{"formula": "VNa3OS3", "sg": "No. 36", "xc": "r2SCAN meta-GGA", "static dielectric constant": 8.2}
{"formula": "olivine-type Mg2GeS4", "xc": "r2SCAN meta-GGA", "static dielectric constant": 9.3}